{"formula": "AsGe3NbTa", "sg": "Cm", "xc": "r2SCAN+SOC", "density of states within about 0.2 eV of the Fermi level [states/eV per atom]": 0.522}